Computed values

Compound & Symmetry & System & Functional & Remark & Result \\
\hline
Cs2KMoBrCl5 & I4mm & - & DFT (LDA) & doubtful: it includes the strain energy of another functional's geometry & ΔE$_{mix}$ vs. Fm$\bar{3}$m Cs$_{2}$KMoBr$_{6}$ and Fm$\bar{3}$m Cs$_{2}$KMoCl$_{6}$ 1.654 meV per atom \\
β-W-type Nb$_{3}$In & - & Au$_{In}$ center, doped with 25% gold & LDA (VWN) & - & average DOS within approximately ±0.4 eV of the Fermi level 1.267 states/eV per atom \\
Ge$_{6}$Sn$_{3}$SiC$_{6}$ & Pm, monoclinic & - & PET-OMat-S+D3(BJ) (machine-learned potential) & - & ΔE$_{f}$ 0.54 eV per atom \\
InNiO$_{3}$ & R3c, rhombohedral & - & DFT-PBEsol & - & Hill shear modulus 67.18 GPa; Hill-averaged Young's modulus 178.8 GPa; C$_{11}$ 317.3 GPa; C$_{12}$ 171.1 GPa; C$_{13}$ 123.6 GPa; C$_{33}$ 193.0 GPa \\
HfZr5Ru4 & P4/mmm & Pt substituting for Ru (site 1 of 2), 25% Pt & optB88-vdW & - & average DOS within approximately ±0.4 eV of the Fermi level 0.726 states/eV per atom \\
Mg6Pt5Au & P2/m & neutral N interstitial, 24-atom cell, from the pure elements & MACE-MPA-0 (machine-learned potential) & - & energy of formation 1.39 eV \\
Tl2HgBr4 & C2/m & - & DFT-HSE06 & - & ΔE$_{f}$ -0.82 eV per atom \\
BaPdInGa & R3m & (11-20) surface, 6.7 Å film & optB88-vdW & doubtful & average DOS within approximately ±0.2 eV of the Fermi level 0.725 states/eV per atom \\
SrMgRh$_{4}$ & F$\bar{4}$3m, cubic & - & DFT-HSE06 & doubtful: the average over energy may be far from the value at the Fermi level itself, and can even change the other way & average DOS within approximately ±0.4 eV of the Fermi level 0.626 states/eV per atom \\
CaNiSi$_{2}$ & P6$_{3}$/mmc, hexagonal & (11$\bar{2}$0) surface, thickness t = 3.8 Å & r²SCAN+rVV10 & - & surface energy 1.41 J m-2 \\
La$_{2}$ZrRuAs$_{2}$O$_{2}$ & P$\bar{4}$m2, tetragonal & - & PBEsol+DMFT & - & max. long-lived d moment (PM state) 0.205 Bohr magnetons; highest instantaneous on-site magnetic moment of the d electrons 1.538 Bohr magnetons; mass enhancement factor 1.179 \\
Zr$_{2}$Ti$_{2}$VC$_{5}$ & R$\bar{3}$m, rhombohedral & Va$_{Ti}^{0}$ center, 40-atom simulation cell & DFT-HSE06 & - & average DOS within approximately ±0.4 eV of the Fermi level 0.202 states/eV per atom \\
CoCuAl & P3m1, trigonal & Co$_{Al}^{0}$ center, 27-atom cell, μ$_{i}$ = μ$_{i}$(pure element) & SevenNet-0 (machine-learned potential) & - & energy of formation -0.07 eV \\
Ba$_{2}$RhNi & R3m, rhombohedral & (11$\bar{2}$0) surface, thickness t = 6.4 Å & DFT-r2SCAN & doubtful & net magnetic moment μ 0.13 Bohr magnetons per atom \\
MgBe2Te3 & Cc & Ga substituting for Be (site 1 of 2), 1 in 12 & DD-RSH-CAM & - & theoretical largest E$_{g}$ near the Fermi energy 1.629 eV; theoretical energy separation between the highest filled and lowest empty states 0.750 eV; net spin magnetic moment per cell 1 Bohr magnetons; largest on-site spin moment 0.240 Bohr magnetons \\
BaSr$_{2}$Ga$_{2}$Si$_{2}$ & - & (010)-cut slab, around 12 Å in thickness, indices relative to the ordered structure's axes & DFT-HSE06 & - & theoretical band gap 0.00 eV \\